Simulation summary

Ba3ScAlO6 (Cmcm)
functional: SevenNet-0 (machine-learned potential)
shear modulus (VRH average): 43.88 GPa
Hill Young's modulus EH: 114.0 GPa
highest zone-center phonon frequency of the computed cell: 626.6 cm-1
mixing energy relative to Ba₃Al₂O₆ and Ba₃Sc₂O₆ in the I4/mmm structure: -15.87 meV per atom
νH: 0.299
longitudinal wave velocity of the polycrystalline aggregate: 5.312 km/s

NbRuCoAg (Pmmm)
functional: PET-OMat-S (machine-learned potential)
shear modulus (VRH average): 90.42 GPa
Hill Young's modulus EH: 233.6 GPa
νH: 0.291

Nb₄C₅ (I4/m)
functional: PET-OMat-S (machine-learned potential)
shear modulus (VRH average): 147.5 GPa
Hill Young's modulus EH: 365.8 GPa
c11: 443.2 GPa
c12: 99.59 GPa
c13: 121.4 GPa
c33: 554.3 GPa

KLi₂SbSe₄ (I-42m)
functional: PET-OMAD-S (machine-learned potential)
shear modulus (VRH average): 7.96 GPa
Hill Young's modulus EH: 21.33 GPa
c11: 43.67 GPa
c12: 22.90 GPa
c13: 15.46 GPa
c33: 22.28 GPa

RbAg₃Te₂ (C2/m)
functional: DFT (PBEsol)
shear modulus (VRH average): 7.93 GPa
Hill Young's modulus EH: 19.83 GPa
νH: 0.249
longitudinal wave velocity of the polycrystalline aggregate: 2.107 km/s
transverse elastic wave velocity in the polycrystal: 1.217 km/s
Debye temperature (elastic): 123.8 K

In₃GaSe₄ (Pm-3m)
functional: optB88-vdW
remark: doubtful
shear modulus (VRH average): 21.47 GPa
Hill Young's modulus EH: 56.59 GPa
mixing energy relative to InSe and GaSe in the Fm-3m structure: 6.373 meV per atom
νH: 0.318
longitudinal wave velocity of the polycrystalline aggregate: 3.663 km/s
transverse elastic wave velocity in the polycrystal: 1.892 km/s

CoPt₂Ge₄ (C2/m)
functional: SevenNet-l3i5 (machine-learned potential)
shear modulus (VRH average): 32.21 GPa
Hill Young's modulus EH: 89.09 GPa
νH: 0.383
longitudinal wave velocity of the polycrystalline aggregate: 3.970 km/s
transverse elastic wave velocity in the polycrystal: 1.729 km/s
Debye temperature (elastic): 229.4 K

AlInN₂ (P4/mmm)
functional: DFT (r2SCAN)
shear modulus (VRH average): 143.2 GPa
Hill Young's modulus EH: 353.2 GPa
mixing energy relative to InN and AlN in the Fm-3m structure: 323.0 meV per atom
νH: 0.233
longitudinal wave velocity of the polycrystalline aggregate: 7.921 km/s
transverse elastic wave velocity in the polycrystal: 4.672 km/s

KCdSbCl6 (P312)
functional: MACE-MPA-0 (machine-learned potential)
shear modulus (VRH average): 5.28 GPa
Hill Young's modulus EH: 14.00 GPa
c11: 28.00 GPa
c12: 15.87 GPa
c13: 8.45 GPa
c33: 12.89 GPa

Rb₂CaZn₂Se₂S₂ (Cm)
functional: SevenNet-0 (machine-learned potential)
shear modulus (VRH average): 12.12 GPa
Hill Young's modulus EH: 31.20 GPa
highest zone-center phonon frequency of the computed cell: 280.8 cm-1
mixing energy relative to Rb₂CaZn₂Se₄ and Rb₂CaZn₂S₄ in the C2/m structure: 3.176 meV per atom
νH: 0.287
longitudinal wave velocity of the polycrystalline aggregate: 3.280 km/s

InAl₃P₂Sb₂ (Cm)
functional: DFT (PBEsol)
shear modulus (VRH average): 32.28 GPa
Hill Young's modulus EH: 82.54 GPa
highest zone-center phonon frequency of the computed cell: 412.8 cm-1
νH: 0.279
Vickers hardness (empirical model): 4.874 GPa
longitudinal wave velocity of the polycrystalline aggregate: 5.114 km/s

TaCoCuAl (P4mm)
functional: MACE-MPA-0 (machine-learned potential)
shear modulus (VRH average): 79.37 GPa
Hill Young's modulus EH: 207.7 GPa
c11: 252.5 GPa
c12: 133.3 GPa
c13: 142.7 GPa
c33: 289.4 GPa

TlIn₃Sc₄O₈ (Pm)
functional: SevenNet-l3i5+D3(BJ) (machine-learned potential)
shear modulus (VRH average): 16.18 GPa
Hill Young's modulus EH: 43.16 GPa
highest zone-center phonon frequency of the computed cell: 640.2 cm-1
mixing energy relative to TlScO₂ and InScO₂ in the Ima2 structure: 0.004 meV per atom
νH: 0.334
longitudinal wave velocity of the polycrystalline aggregate: 3.549 km/s

CoRuNi₄Cu₆ (Cm)
functional: PET-OMat-S (machine-learned potential)
shear modulus (VRH average): 69.39 GPa
Hill Young's modulus EH: 182.8 GPa
highest zone-center phonon frequency of the computed cell: 277.3 cm-1
mixing energy relative to RuNi₂Cu₃ and CoNi₂Cu₃ in the Pm structure: 6.098 meV per atom
νH: 0.317
longitudinal wave velocity of the polycrystalline aggregate: 5.278 km/s

Sc₃Ru₃BP₂ (P-62m)
functional: SevenNet-0 (machine-learned potential)
shear modulus (VRH average): 52.71 GPa
Hill Young's modulus EH: 144.2 GPa
c11: 267.8 GPa
c12: 189.1 GPa
c13: 146.8 GPa
c33: 193.4 GPa

LuY2FeCo8 (R3m)
functional: SevenNet-0 (machine-learned potential)
shear modulus (VRH average): 32.03 GPa
Hill Young's modulus EH: 87.08 GPa
highest zone-center phonon frequency of the computed cell: 272.3 cm-1
mixing energy relative to LuY₂Fe₉ and LuY₂Co₉ in the R-3m structure: -13.19 meV per atom
νH: 0.359
longitudinal wave velocity of the polycrystalline aggregate: 4.155 km/s